Simulation summary

When the elementary step cyclo[C(C(CH2)(CH3))CHCHC(CH3)CHCH]* + O* -> cyclo[C(C(CH)(CH3))CHCHC(CH3)CHCH]* + OH* on the Ru(10-11) surface is calculated with rev-vdW-DF2 (remark: not checked against measurements), the reaction energy (each species adsorbed separately) is 0.38 eV.
When the reaction O-Hf(C5H5)(NMe2)2* + NH3 → O-Hf(C5H5)(NH2)(NMe2)* + HNMe2 (co-reactant's ligand exchange; following O-H* + HfCp(NMe2)3 → O-Hf(C5H5)(NMe2)2* + HNMe2; the grafted Hf is bonded to one O of the surface) on α-cristobalite SiO2(101) with 4.9 Q3 silanols (single Si-OH) per nm² (1.63 nm² supercell) is calculated with HSE06-D3(BJ)//r2SCAN+rVV10 (remark: not checked against measurements; other bonds change too), the reaction energy (from the separated reactants to the separated products) is 0.11 eV, the reaction energy (from the separated reactants to the adsorbed products, before desorption) is -0.30 eV and the desorption energy of the gaseous product is 0.40 eV.
We ran optB88-vdW//rev-vdW-DF2 on Mo(CH2CHCH2)(ads) → Mo(ads) + CH2CHCH2(ads) on Mo(321) (remark: this method puts whole depositions too far uphill) and found that its reaction energy (each species adsorbed separately) is -0.06 eV.
We ran rev-vdW-DF2 on the bond-breaking step that turns adsorbed CH3C(CH3)CH3 into adsorbed CH3C(CH2)CH3 plus hydrogen adatom on N/Ti-terminated TiN(100) (remark: not checked against measurements) and found that its reaction energy (each species adsorbed separately) is 0.58 eV.
When the reaction PC4H11O3* → PC4H10O2* + HO* at a full inhibitor layer of butylphosphonic acid (bound by BuPO3H2 → PC4H10O3* + ½ H2; 5.4 per nm²) on clean (110) surface of tungsten (surface cell area 1.48 nm²) is calculated with rev-vdW-DF2//r2SCAN+rVV10 (remark: r2SCAN+rVV10 missed its lab check on layers' densities and losses; other bonds change too; the initial surface has a lower form; the products may lie far above their lowest places), the reaction energy (to the adsorbed products) is -0.10 eV.
We ran optB88-vdW//rev-vdW-DF2 on the elementary step CH2CCCHCHC* + * → CHCCCHCHC* + H* on Ir(211) (remark: not checked against measurements) and found that its reaction energy (each species adsorbed separately) is -0.34 eV.
When the reaction SnCl2(g) → SnCl2* (addition to dangling bonds; the Sn atom bridges the two sites) at the two atoms of one dimer (bare Si and bare Si) on otherwise Cl-covered Si(001)-2×1 (2.36 nm² cell) is calculated with HSE06-D3(BJ)//r2SCAN+rVV10 (remark: not checked against measurements), the reaction energy (from the separated reactants to the product) is -1.42 eV.
We ran RPBE//rev-vdW-DF2 on the dissociation step *CHCH2CCCH → *CH2CCCH + *CH on the (211) facet of Rh (remark: not checked against measurements) and found that its reaction energy (each species adsorbed separately) is -0.48 eV.
We ran r2SCAN+rVV10//rev-vdW-DF2 on H transfer from adsorbed cyclo[CH2CH2CHCHCH] to the Cu(111) surface to form adsorbed cyclopentadiene (remark: not checked against measurements) and found that its reaction energy (each species adsorbed separately) is -0.02 eV.